Computed values

| compound | symmetry | functional | result |
|---|---|---|---|
| In<sub>3</sub>Bi<sub>2</sub> | #12 | r2SCAN | mean atomic volume 32.9 Å3/atom |
| TaRuIrAl | #47 | HSE06 | calculated E<sub>g</sub> 0.00 eV |